Computed values

[detailed balance with unit sticking on optB88-vdW//rev-vdW-DF2] Mo(110) with adsorbed HF (remark: the same calculation in rev-vdW-DF2 missed its lab check on binding energies): log10 of the desorption rate constant in s⁻¹ (200 °C) = 10.8, log10 of the desorption rate constant in s⁻¹ (300 °C) = 11.3, log10 of the desorption rate constant in s⁻¹ (400 °C) = 11.6
[detailed balance with unit sticking on rev-vdW-DF2] cyclo[C(CH2)CHCHCHCH] adsorbed on Rh(211) (remark: this method missed its lab check on binding energies): log10 of the desorption rate constant in s⁻¹ (200 °C) = -20.9, log10 of the desorption rate constant in s⁻¹ (300 °C) = -14.1, log10 of the desorption rate constant in s⁻¹ (400 °C) = -9.3
[detailed balance with unit sticking on rev-vdW-DF2] SiBr₂I₂ adsorbed on Si-terminated TiSi₂(111) (Strukturbericht C54) (remark: this method missed its lab check on binding energies): log10 of the desorption rate constant in s⁻¹ (200 °C) = 10.9, log10 of the desorption rate constant in s⁻¹ (300 °C) = 12.0, log10 of the desorption rate constant in s⁻¹ (400 °C) = 12.7
[detailed balance with unit sticking on rev-vdW-DF2] SiHI₃ surface species on a CoSi₂(111) slab with silicon termination (remark: this method missed its lab check on binding energies): log10 of the desorption rate constant in s⁻¹ (200 °C) = 10.9, log10 of the desorption rate constant in s⁻¹ (300 °C) = 12.0, log10 of the desorption rate constant in s⁻¹ (400 °C) = 12.7
[detailed balance with unit sticking on r2SCAN+rVV10//rev-vdW-DF2] Ru(EtCp)2 adsorbed on Ru/Si-terminated CsCl-type RuSi(110) (remark: the same calculation in rev-vdW-DF2 missed its lab check on binding energies): log10 of the desorption rate constant in s⁻¹ (200 °C) = 6.7, log10 of the desorption rate constant in s⁻¹ (300 °C) = 8.5, log10 of the desorption rate constant in s⁻¹ (400 °C) = 9.8
[detailed balance with unit sticking on RPBE//rev-vdW-DF2] AlH₂(N(CH₃)₂) adsorbed on Al/Sc-terminated Al₃Sc(111) (remark: the same calculation in rev-vdW-DF2 missed its lab check on binding energies): log10 of the desorption rate constant in s⁻¹ (200 °C) = 7.0, log10 of the desorption rate constant in s⁻¹ (300 °C) = 8.9, log10 of the desorption rate constant in s⁻¹ (400 °C) = 10.2
[detailed balance with unit sticking on r2SCAN+rVV10//rev-vdW-DF2] CH₃CH₂CH₃ adsorbed on tetragonal MoSi₂(110) with mixed Mo/Si termination (remark: the same calculation in rev-vdW-DF2 missed its lab check on binding energies): log10 of the desorption rate constant in s⁻¹ (200 °C) = 10.1, log10 of the desorption rate constant in s⁻¹ (300 °C) = 10.9, log10 of the desorption rate constant in s⁻¹ (400 °C) = 11.5
[detailed balance with unit sticking on r2SCAN+rVV10//rev-vdW-DF2] SiH3OC(CH3)(CHC(CH3)(O)) adsorbed on Cu(111) (remark: the same calculation in rev-vdW-DF2 missed its lab check on binding energies; a lower, chelated state may have been missed; some starts fell apart, so it may be short-lived): log10 of the desorption rate constant in s⁻¹ (200 °C) = 3.9, log10 of the desorption rate constant in s⁻¹ (300 °C) = 6.2, log10 of the desorption rate constant in s⁻¹ (400 °C) = 7.8
[detailed balance with unit sticking on r2SCAN+rVV10//rev-vdW-DF2] cyclo[CH₂CH₂CH₂CH₂CH₂CH₂CH₂CH₂] on the Si termination of IrSi(011) (axis setting b < a < c) (remark: the same calculation in rev-vdW-DF2 missed its lab check on binding energies): log10 of the desorption rate constant in s⁻¹ (200 °C) = 8.9, log10 of the desorption rate constant in s⁻¹ (300 °C) = 10.1, log10 of the desorption rate constant in s⁻¹ (400 °C) = 11.0
[detailed balance with unit sticking on optB88-vdW//rev-vdW-DF2] Ru(0001) with adsorbed SiF₄ (remark: the same calculation in rev-vdW-DF2 missed its lab check on binding energies): log10 of the desorption rate constant in s⁻¹ (200 °C) = 12.2, log10 of the desorption rate constant in s⁻¹ (300 °C) = 12.5, log10 of the desorption rate constant in s⁻¹ (400 °C) = 12.7
[detailed balance with unit sticking on rev-vdW-DF2] AlH₂F surface species on an Al₃Ta(110) slab with aluminum termination (remark: this method missed its lab check on binding energies): log10 of the desorption rate constant in s⁻¹ (200 °C) = -3.7, log10 of the desorption rate constant in s⁻¹ (300 °C) = -0.1, log10 of the desorption rate constant in s⁻¹ (400 °C) = 2.4
[detailed balance with unit sticking on RPBE//rev-vdW-DF2] CH3 adsorbed on Si-terminated NbSi2(10-12) (remark: the same calculation in rev-vdW-DF2 missed its lab check on binding energies): log10 of the desorption rate constant in s⁻¹ (200 °C) = -3.7, log10 of the desorption rate constant in s⁻¹ (300 °C) = -0.2, log10 of the desorption rate constant in s⁻¹ (400 °C) = 2.3
[detailed balance with unit sticking on r2SCAN+rVV10//rev-vdW-DF2] SiHCl3 adsorbed on Si-terminated NiSi2(111) (remark: the same calculation in rev-vdW-DF2 missed its lab check on binding energies): log10 of the desorption rate constant in s⁻¹ (200 °C) = 12.2, log10 of the desorption rate constant in s⁻¹ (300 °C) = 12.7, log10 of the desorption rate constant in s⁻¹ (400 °C) = 13.1
[detailed balance with unit sticking on rev-vdW-DF2] bromine adatom on the silicon-terminated TaSi₂(10-12) surface (remark: this method missed its lab check on binding energies): log10 of the desorption rate constant in s⁻¹ (200 °C) = -19.0, log10 of the desorption rate constant in s⁻¹ (300 °C) = -13.2, log10 of the desorption rate constant in s⁻¹ (400 °C) = -9.2
[detailed balance with unit sticking on RPBE//rev-vdW-DF2] Al(N(CH3)2)2Cl adsorbed on Al/Co-terminated CoAl(110) (remark: the same calculation in rev-vdW-DF2 missed its lab check on binding energies): log10 of the desorption rate constant in s⁻¹ (200 °C) = 10.0, log10 of the desorption rate constant in s⁻¹ (300 °C) = 11.6, log10 of the desorption rate constant in s⁻¹ (400 °C) = 12.8
[detailed balance with unit sticking on rev-vdW-DF2] HCHO adsorbate on a Ni/Si-terminated NiSi(010) slab (bulk axes b < a < c) (remark: this method missed its lab check on binding energies): log10 of the desorption rate constant in s⁻¹ (200 °C) = -7.0, log10 of the desorption rate constant in s⁻¹ (300 °C) = -2.8, log10 of the desorption rate constant in s⁻¹ (400 °C) = 0.1
[detailed balance with unit sticking on optB88-vdW//rev-vdW-DF2] Al(CH₃)Br₂ surface species on an Al₃Ti(110) slab with aluminum termination (remark: the same calculation in rev-vdW-DF2 missed its lab check on binding energies): log10 of the desorption rate constant in s⁻¹ (200 °C) = -1.9, log10 of the desorption rate constant in s⁻¹ (300 °C) = 1.3, log10 of the desorption rate constant in s⁻¹ (400 °C) = 3.6
[detailed balance with unit sticking on r2SCAN+rVV10//rev-vdW-DF2] Ir(111) with adsorbed Zn(C₂H₅)Cl (remark: the same calculation in rev-vdW-DF2 missed its lab check on binding energies; a bond is so stretched that an adsorbate may be little more than its pieces; some starts fell apart, so it may be short-lived): log10 of the desorption rate constant in s⁻¹ (200 °C) = -4.3, log10 of the desorption rate constant in s⁻¹ (300 °C) = -0.8, log10 of the desorption rate constant in s⁻¹ (400 °C) = 1.6
[detailed balance with unit sticking on RPBE//rev-vdW-DF2] CH₃NC(CH₃)NCH₂ adsorbate on Ni-terminated δ-Ni₂Si(100) (lattice axes b < a < c) (remark: the same calculation in rev-vdW-DF2 missed its lab check on binding energies): log10 of the desorption rate constant in s⁻¹ (200 °C) = 4.0, log10 of the desorption rate constant in s⁻¹ (300 °C) = 6.5, log10 of the desorption rate constant in s⁻¹ (400 °C) = 8.3
[detailed balance with unit sticking on rev-vdW-DF2] SiCl2I2 adsorbed on Si-terminated MnP-type RhSi(011) (axes b < a < c) (remark: this method missed its lab check on binding energies): log10 of the desorption rate constant in s⁻¹ (200 °C) = 8.1, log10 of the desorption rate constant in s⁻¹ (300 °C) = 9.6, log10 of the desorption rate constant in s⁻¹ (400 °C) = 10.5
[detailed balance with unit sticking on rev-vdW-DF2] SiH3Br adsorbed on Si-terminated tetragonal WSi2(112) (remark: this method missed its lab check on binding energies): log10 of the desorption rate constant in s⁻¹ (200 °C) = 11.6, log10 of the desorption rate constant in s⁻¹ (300 °C) = 12.1, log10 of the desorption rate constant in s⁻¹ (400 °C) = 12.5
[detailed balance with unit sticking on RPBE//rev-vdW-DF2] AlCl3 adsorbed on Al-terminated θ-CuAl2(001) (remark: the same calculation in rev-vdW-DF2 missed its lab check on binding energies): log10 of the desorption rate constant in s⁻¹ (200 °C) = 5.0, log10 of the desorption rate constant in s⁻¹ (300 °C) = 6.9, log10 of the desorption rate constant in s⁻¹ (400 °C) = 8.2
[detailed balance with unit sticking on RPBE//rev-vdW-DF2] AlH(CH3)Br adsorbed on Al-terminated γ-TiAl(110) (remark: the same calculation in rev-vdW-DF2 missed its lab check on binding energies; some starts fell apart, so it may be short-lived): log10 of the desorption rate constant in s⁻¹ (200 °C) = 5.5, log10 of the desorption rate constant in s⁻¹ (300 °C) = 7.5, log10 of the desorption rate constant in s⁻¹ (400 °C) = 9.0
[detailed balance with unit sticking on RPBE//rev-vdW-DF2] W(110) with adsorbed CH₃C(CH₃)NH (remark: the same calculation in rev-vdW-DF2 missed its lab check on binding energies): log10 of the desorption rate constant in s⁻¹ (200 °C) = 8.0, log10 of the desorption rate constant in s⁻¹ (300 °C) = 9.8, log10 of the desorption rate constant in s⁻¹ (400 °C) = 11.1